{"compound": "tetragonal C1 Fe1 Y2 Zn1", "space_group": "P4/mmm", "system": "+3.6% uniaxial strain along [110], other dimensions held", "method": "DFT (PBEsol)", "remark": "without LO-TO splitting", "highest zone-center phonon [cm⁻¹]": 746}
{"compound": "rhombohedral ordered Mg0.2Cd0.8Se", "space_group": "R3m", "system": "+1.2% biaxial strain in the (0001) plane", "method": "r2SCAN+D3(BJ)-ATM", "energy relative to the unstrained cell [meV/atom]": 2.173, "mean in-plane stress, positive in tension [GPa]": 1.029}